- pristine GaAs(110), recoil ejection of As from the surface, kick 25° from the outward normal at a random open azimuth to the As atom, which has 3 As-Ga bonds to the surface and is outermost, 1.35 nm² cell at 0 K: r²SCAN mean length of its As-Ga bonds to the surface (before the kick) 2.44 Å, Bader charge on the kicked As atom before the kick -0.60 e, pre-recoil average Bader net charge of the gallium atoms bonded to it 0.66 e